DFT results

## monoclinic HfO2, complex formed by zirconium replacing hafnium and nitrogen replacing oxygen, charge +2, spin 1/2, on the O site with 3 Hf at a mean 2.08 Å, about C1 symmetry, nucleus: Hf with 7 O at 2.06 to 2.28 Å, 3.09 Å from the atom with the most spin
DFT-HSE06 results
remark: the isotropic part lacks core polarization
principal ¹⁷⁷Hf hyperfine value (smallest in size): 15.4 MHz
principal ¹⁷⁷Hf hyperfine value (middle in size): 15.5 MHz
principal ¹⁷⁷Hf hyperfine value (largest in size): 20.2 MHz